Computed values

- H-saturated Si(100)-(2×1) dimer surface, one H per dimer atom, reaction Si-H* + Mn(iPr-amd)2 → Si-Mn(iPr-amd)* + HiPr-amd (ligand exchange on a hydrogen-ended surface; iPr-amd = N,N'-diisopropylacetamidinato), surface supercell of 1.18 nm²: r2SCAN+rVV10 ZPE shift of the initial-state adsorption energy (before reaction) -0.01 eV, ΔE<sub>ZPE</sub> of the overall reaction, from separated reactants to separated products 0.13 eV
- HfF4(100), ligand transfer F* + BCl3 → Cl* + BFCl2, which hands Cl to a top Hf atom (originally bonded to 6 F; already with 2 Cl in place of as many F), 1.52 nm² cell: r2SCAN+rVV10 zero-point energy change upon adsorption prior to reaction 0.01 eV
- five-coordinate site of ScF<sub>3</sub>(100), ligand transfer F* + AlCl2(CH3) → Cl* + AlFCl(CH3), which hands Cl to a top Sc atom (originally bonded to 5 F), cell area 1.62 nm²: r2SCAN+rVV10 zero-point energy change upon adsorption prior to reaction 0.06 eV, zero-point contribution to the reaction energy with reactants and products both at infinite separation 0.01 eV
- AlN(000-1)-(2×2)-Al_ad, clean surface, reaction SiH2Cl2(g) → SiH2Cl* + Cl* (dissociative adsorption; SiH2Cl goes to the N rest atom and Cl to the Al adatom) at an adatom and the nearest rest atom (bare Al and bare N), surface supercell of 1.00 nm²: r2SCAN+rVV10 ZPE shift of the initial-state adsorption energy (before reaction) 0.02 eV, ΔE<sub>ZPE</sub> of the product state, referenced to the separated reactants 0.03 eV